| crystal | space group | case | theory | result |
|---|---|---|---|---|
| Y6AuSe5 (yttrium gold selenide) | #12 | - | r2SCAN | unscreened free-carrier plasma energy ħω_p 2.35 eV; minimum principal-axis bare plasma energy ħω_p,min 2.22 eV; energy of the lowest-lying plasmon 15.30 eV; −ε1/ε2 at 633 nm 0.32; solar absorptance at zero transmittance 53 %; VLT (10 nm film) 52 % |
| NbPd6Cu intermetallic | #123 | - | r2SCAN | partial DOS of Nb 4d states at EF per eV and Nb atom 0.89; partial DOS of Pd 4d states at EF per eV and Pd atom 0.54; partial DOS of Cu 3d states at EF per eV and Cu atom 0.43 |
| BaNi4Ga6 intermetallic | #187 | - | r2SCAN | volume-normalized absorption cross section of a small nanosphere in water (400–700 nm) 19 μm²/μm³; volume-normalized absorption cross section of a small nanosphere in water (700–1350 nm) 4.1 μm²/μm³ |
| TlAgBaI4 (thallium silver barium iodide) | #11 | - | r2SCAN+rVV10 | energy above hull (E_hull) 43 meV/atom; cohesive energy 3.08 eV atom⁻¹; density 5.71 g/cm³; formation energy per atom including spin-orbit coupling -1.111 eV atom⁻¹ |
| InBr3 | C2/m | - | r2SCAN+rVV10 | linear pressure coefficient of Eg -47.7 meV/GPa; computed band gap volume deformation potential 0.73 eV; computed rate of change of the minimum vertical gap with the natural logarithm of volume 1.15 eV; bulk modulus B 15.2 GPa |
| Tl4MgNi4O12 (thallium magnesium nickel oxide) | #1 | - | r2SCAN+U | energy above hull (E_hull) 175 meV/atom; density 8.54 g/cm³; formation energy per atom including spin-orbit coupling -0.994 eV atom⁻¹ |
| Zr2RuPtBi2 intermetallic | #122 | - | r2SCAN | zz component of the Zr electric-field-gradient tensor in its principal axis system 1.41 ×10²¹ V/m²; asymmetry parameter of the electric field gradient at Zr 0.98; magnitude of the Zr quadrupole coupling constant 6.01 MHz; Zr NQR frequency ν_NQR (highest line) 1.59 MHz; zz component of the Ru electric-field-gradient tensor in its principal axis system 0.47 ×10²¹ V/m²; asymmetry parameter of the electric field gradient at Ru 0.00 |
| La2Sb2TeS | P4mm | 121Sb Mössbauer spectrum | r2SCAN+rVV10 | antimony isomer shift referenced to InSb -1.04 mm/s; eQV_zz(Sb) 19.75 mm/s; zz component of the Sb electric-field-gradient tensor in its principal axis system -45.0 ×10²¹ V/m²; asymmetry parameter of the electric field gradient at Sb 0.01 |
| Ag1 As2 La2 O2 Pd1 | #115 | - | r2SCAN | ε2 at 3 eV excluding the intraband (Drude) term 11; ε2 at 5 eV excluding the intraband (Drude) term 4.2 |
| MgV2O2F6 | C2 | - | r2SCAN+U | spin splitting between the valence band edges 1.94 eV; opposite-spin conduction band edge above the CBM 0.88 eV |
| Sr2YbS3 (strontium ytterbium sulfide) | #164 | - | r2SCAN+rVV10 | ε1 at 633 nm 4.3; ε″(633 nm) 1.3 |
| FrWCl6 (francium tungsten chloride) | #15 | - | r2SCAN+U+rVV10 | abs(m_spin) on W (SOC) 0.62 μ_B |
| Mn3Pd12In intermetallic | #123 | - | r2SCAN | mean Bader charge on manganese atoms 0.97 e; mean Bader charge on palladium atoms -0.31 e; mean Bader charge on indium atoms 0.84 e |
| VP2O7 | C2/c | - | HSE06 | size of the largest magnetic moment inside any vanadium atomic sphere 0.72 μ_B; size of the largest magnetic moment inside any oxygen atomic sphere 0.12 μ_B |
| BaNiSn2 intermetallic | #166 | - | r2SCAN | color coordinate L* 67; a* -2; colour coordinate b* -6; chroma C* 6 |
| KTl2CuCl5 (potassium thallium copper chloride) | #108 | - | r2SCAN+U+rVV10 | average Bader volume per K atom 22.0 Å³; average Bader volume per Tl atom 27.3 Å³; average Bader volume per Cu atom 12.8 Å³; average Bader volume per Cl atom 29.8 Å³ |
| YRh3Sn2 intermetallic | #191 | - | r2SCAN | average Bader volume per Y atom 17.1 Å³; average Bader volume per Rh atom 20.9 Å³; average Bader volume per Sn atom 18.1 Å³ |
| Ag1 Cl6 Te1 Tl1 | #149 | - | r2SCAN+rVV10 | zz component of the Cl electric-field-gradient tensor in its principal axis system 15.9 ×10²¹ V/m²; asymmetry parameter of the electric field gradient at Cl 0.39; magnitude of the Cl quadrupole coupling constant 31.4 MHz; Cl NQR frequency ν_NQR (highest line) 16.1 MHz |
| La3Rh4In4 intermetallic | #71 | - | r2SCAN | color coordinate L* 79; a* 1; colour coordinate b* 1; chroma C* 1 |
| CuAsSe2 | Pna21 | - | r2SCAN | zz component of the Cu electric-field-gradient tensor in its principal axis system -0.82 ×10²¹ V/m²; asymmetry parameter of the electric field gradient at Cu 0.41; magnitude of the Cu quadrupole coupling constant 4.38 MHz; Cu NQR frequency ν_NQR (highest line) 2.25 MHz; zz component of the As electric-field-gradient tensor in its principal axis system -13.4 ×10²¹ V/m²; asymmetry parameter of the electric field gradient at As 0.55 |
| La6In5Sb (lanthanum indium antimonide) | #71 | - | r2SCAN | mean Bader charge on lanthanum atoms 1.18 e; mean Bader charge on indium atoms -1.10 e; mean Bader charge on antimony atoms -1.56 e |
| Eu1 F4 H2 | #70 | - | HSE06 | computed band gap 3.17 eV |
| At6 K1 Rb5 | #12 | - | r2SCAN+rVV10 | nearest-neighbour bond length d(K–At) 3.64 Å; nearest-neighbour bond length d(Rb–At) 3.71 Å |
| Bi2 Cl1 Ir1 Se4 | #12 | - | r2SCAN+rVV10 | density of states effective mass of holes 2.2 m0; 300 K effective density of valence-band states NV 8e+19 per cm³; valence-band separation Ev1 − Ev2 0.27 eV |
| Mg3Au4Sn intermetallic | #229 | - | r2SCAN | DOS(EF) 0.29 per eV per atom |
| B2 Cs2 Np1 O7 | #15 | - | HSE06 | computed Eg^dir 3.84 eV |
| ZnInGaSe4 | I-4 | - | r2SCAN+rVV10 | stiffness matrix element C11 63.8 GPa; stiffness matrix element C12 39.8 GPa; stiffness matrix element C13 31.5 GPa; stiffness matrix element C33 62.0 GPa; stiffness matrix element C44 30.4 GPa; stiffness matrix element C66 39.7 GPa |
| Cl8 H2 Na1 Re1 | #2 | - | r2SCAN+rVV10 | zz component of the Na electric-field-gradient tensor in its principal axis system -0.43 ×10²¹ V/m²; asymmetry parameter of the electric field gradient at Na 0.43; magnitude of the Na quadrupole coupling constant 1.09 MHz; Na NQR frequency ν_NQR (highest line) 0.559 MHz; zz component of the Re electric-field-gradient tensor in its principal axis system -19.1 ×10²¹ V/m²; asymmetry parameter of the electric field gradient at Re 0.28 |
| Ca2CrWO6 (calcium chromium tungsten oxide) | #2 | - | r2SCAN+U | nearest-neighbour bond length d(W–O) 1.91 Å; nearest-neighbour bond length d(Cr–O) 1.94 Å; nearest-neighbour bond length d(Ca–O) 2.31 Å |
| La3Pd4Pt2Si6 (lanthanum palladium platinum silicide) | #99 | - | r2SCAN | DOS(EF) 0.49 per eV per atom |
| C18H36N8O8S2 | P-1 | - | r2SCAN+rVV10 | me* along a 1.9 m0; conduction-band effective mass at 6° to the b direction 8.8 m0 |
| C5H10N7NaO2 | #2 | - | r2SCAN+rVV10 | effective mass of electrons 11.00 m0 |